Compound & Case & Theory & Remark & Vertical position of B above the clean surface's outermost atoms [Å] & Distance from the boron atom to its nearest iridium neighbor [Å] & q_Bader(B) [e] \\
\hline
barrier-top configuration for B diffusion into stepped Ir(211) & 1.4 B atoms/nm², between its most stable site on the surface and that up to 2.15 Å deep & rev-vdW-DF2 & the saddle leads to a state with a displaced host atom & -1.28 & 1.95 & 0.65 \\